pristine Cu(111) against a methylated amorphous SiO2 model of SiOCH bearing 2.8 Si-CH3 and 1.4 OH groups per nm², initial uptake of pentakis(dimethylamido)tantalum after the inhibitor acetic acid (100 Pa; a layer with a one-molecule gap in each cell wherever it stays, which leaves SiOCH with none), precursor at 10 Pa; transition-state theory on optB88-vdW//r²SCAN+rVV10 (no better than guessing on published processes) (remark: r2SCAN+rVV10 missed its lab check on sticking probabilities; first steps on ideal surfaces, not a film's selectivity; one patch of a glass that a learned potential made; the limits are for a further step that takes 1 s or no time; the slab may have a lower form; this approach missed its lab check on selectivity; uptake on Cu(111) is rough); lower bound on log10(r_uptake on Cu(111) / r_uptake on SiOCH) at 150 °C -15.3; lower bound on log10(r_uptake on Cu(111) / r_uptake on SiOCH) at 250 °C -13.5; lower bound on log10(r_uptake on Cu(111) / r_uptake on SiOCH) at 350 °C -12.2; orders of magnitude by which uptake on Cu(111) is faster than on SiOCH at 150 °C, upper limit -11.6; orders of magnitude by which uptake on Cu(111) is faster than on SiOCH at 250 °C, upper limit -10.4; orders of magnitude by which uptake on Cu(111) is faster than on SiOCH at 350 °C, upper limit -9.6